Simulation summary

* Ni2B (I4/mcm): DFT (PBEsol) (remark: not checked against measurements) ballistic conductance per unit area across the (001) plane 1.10 ×10¹⁵ S/m², ballistic conductance per unit area across the (100) plane 0.821 ×10¹⁵ S/m², ballistic conductance per unit area across the (110) plane 0.886 ×10¹⁵ S/m², ballistic conductance per unit area across the (101) plane 1.05 ×10¹⁵ S/m², ballistic conductance per unit area across the (111) plane 1.02 ×10¹⁵ S/m², ballistic conductance per area, mean over all planes 0.973 ×10¹⁵ S/m²